DFT results

Crystal  Space group  System  Method  Remark  Result
monoclinic HfO2  -  Nb-vacancy pair (Nb_{Hf}–V_{O}), charge -1, spin 1, on the O site with 4 Hf at a mean 2.20 Å, about C1 symmetry, nucleus: O with 3 Hf at 2.14 to 2.17 Å and 1 Nb at 2.24 Å, 2.24 Å from the atom with the most spin  DD-PBE0 on HSE06 geometries  the sign means little, as η is near 1  quadrupole coupling eQVzz/h of ¹⁷O 0.60 MHz
cubic O3Y2  -  Ge-Zr pair (Ge_{Y}–Zr_{Y}), charge +1, spin 1/2, on the Y site with 6 O at a mean 2.28 Å and the Y site with 6 O at a mean 2.28 Å, about C1 symmetry, nucleus: O with 1 Ge at 1.85 Å and 3 Y at 2.34 to 2.52 Å, 1.85 Å from the atom with the most spin  r2SCAN on HSE06 geometries  this charge is never the stable one  quadrupole coupling eQVzz/h of ¹⁷O -5.25 MHz; net spin on the atom (in its Voronoi cell) 0.080 electrons
antiferrodistortive O3SrTi  -  Ag replacing Ti, charge 0, spin 1/2, about C1 symmetry, nucleus: O with 1 Ag at 1.97 Å, 1 Ti at 2.02 Å and 3 Sr at 2.59 to 2.83 Å, 1.97 Å from the atom with the most spin  r2SCAN on HSE06 geometries  this charge is never the stable one; some of the distortion may be the host's own  quadrupole coupling eQVzz/h of ¹⁷O -9.13 MHz; net spin on the atom (in its Voronoi cell) 0.035 electrons
monoclinic O2Zr  -  Ca-N pair (Ca_{Zr}–N_{O}), charge +2, spin 1/2, on the O site with 3 Zr at a mean 2.09 Å, about C1 symmetry, nucleus: O with 1 N at 1.33 Å, 2 Zr at 2.22 to 2.49 Å and 1 Ca at 2.30 Å, 1.33 Å from the atom with the most spin  r2SCAN on HSE06 geometries  -  quadrupole coupling eQVzz/h of ¹⁷O -11.7 MHz; net spin on the atom (in its Voronoi cell) 0.176 electrons
magnesium oxide MgO  -  F-Sc pair (F_{O}–Sc_{Mg}), charge +1, spin 1/2, about C2v symmetry, nucleus: O with 5 Mg at 2.04 to 2.12 Å and 1 Sc at 2.16 Å, 2.16 Å from the atom with the most spin  r2SCAN on HSE06 geometries  -  quadrupole coupling eQVzz/h of ¹⁷O -0.72 MHz; net spin on the atom (in its Voronoi cell) 0.040 electrons
HfSiO4  I41/amd  N on O's site next to P on Si's site, charge -1, spin 1/2, about C1 symmetry, nucleus: O with 1 Si at 1.61 Å and 2 Hf at 2.17 to 2.18 Å, 2.17 Å from the atom with the most spin  r2SCAN on HSE06 geometries  this charge is never the stable one; the sign means little, as η is near 1  quadrupole coupling eQVzz/h of ¹⁷O 2.50 MHz
theta-Al2O3  C2/m  Hf-Si pair (Hf_{Al}–Si_{Al}), charge -1, spin 1/2, on the Al site with 4 O at a mean 1.77 Å and the Al site with 6 O at a mean 1.93 Å, about Cs symmetry, nucleus: O with 4 Al at 1.81 to 1.99 Å, 4.21 Å from the atom with the most spin, mean of 2 alike  r2SCAN on HSE06 geometries  -  quadrupole coupling eQVzz/h of ¹⁷O -0.84 MHz; net spin on the atom (in its Voronoi cell) 0.019 electrons
ordered Hf0.5Zr0.5O2  Pc  W-vacancy pair (W_{Hf}–V_{O}), polar orthorhombic phase, Hf and Zr in alternate (001) planes, charge +1, spin 1/2, on the O site with 2 Hf and 2 Zr at a mean 2.19 Å, about C1 symmetry, nucleus: O with 1 W at 1.94 Å, 1 Hf at 2.19 Å and 1 Zr at 2.21 Å, 1.94 Å from the atom with the most spin  r2SCAN on HSE06 geometries  -  quadrupole coupling eQVzz/h of ¹⁷O 2.81 MHz; net spin on the atom (in its Voronoi cell) 0.050 electrons
cassiterite (O2Sn)  -  Zn-vacancy pair (Zn_{Sn}–V_{O}), charge +1, spin 1/2, about Cs symmetry, nucleus: O with 2 Sn at 2.15 to 2.17 Å and 1 Zn at 2.30 Å, with the most spin  r2SCAN on HSE06 geometries  -  quadrupole coupling eQVzz/h of ¹⁷O -11.6 MHz; net spin on the atom (in its Voronoi cell) 0.813 electrons
O4SiZr  I41/amd  P replacing Si, charge -2, spin 1/2, about C1 symmetry, nucleus: O with 1 P at 1.66 Å and 2 Zr at 2.10 to 2.22 Å, 1.66 Å from the atom with the most spin  r2SCAN on HSE06 geometries  this charge is never the stable one  quadrupole coupling eQVzz/h of ¹⁷O -3.08 MHz; net spin on the atom (in its Voronoi cell) 0.096 electrons
bixbyite In2O3  Ia-3  Mg-Zn pair (Mg_{In}–Zn_{In}), charge -1, spin 1/2, on the In site with 6 O at a mean 2.18 Å and the In site with 6 O at a mean 2.19 Å, about C1 symmetry, nucleus: O with 2 In at 2.17 to 2.26 Å and 1 Mg at 2.18 Å, with the most spin  r2SCAN on HSE06 geometries  this charge is never the stable one  quadrupole coupling eQVzz/h of ¹⁷O -12.3 MHz; net spin on the atom (in its Voronoi cell) 0.769 electrons
hexagonal La2O3  P-3m1  Al on La's site next to F on O's site, charge 0, spin 1/2, on the O site with 6 La at a mean 2.73 Å, about C1 symmetry, nucleus: O with 4 La at 2.33 to 2.39 Å, 2.39 Å from the atom with the most spin  r2SCAN on HSE06 geometries  the cell is far too small for this state  quadrupole coupling eQVzz/h of ¹⁷O 0.82 MHz; net spin on the atom (in its Voronoi cell) 0.069 electrons